At the r2SCAN+rVV10 level, the reaction Si-H* + B2H6 → Si-B2H5* + H2 on H-passivated Si(110) with a single H bonded to every outermost Si atom (simulation cell cross-section 1.25 nm²) shows a length of the new B-Si bond in the product of 2.02 Å.